Q: What does r²SCAN give for MgPd3Ga [Cmcm]?
A: The volume-normalized absorption cross section of a small nanosphere in water (400–700 nm) is 29 μm²/μm³ and the volume-normalized absorption cross section of a small nanosphere in water (700–1350 nm) is 4.3 μm²/μm³.

Q: What does r²SCAN give for KAu5 [P6/mmm]?
A: The volume-normalized absorption cross section of a small nanosphere in water (400–700 nm) is 21 μm²/μm³ and the volume-normalized absorption cross section of a small nanosphere in water (700–1350 nm) is 11 μm²/μm³.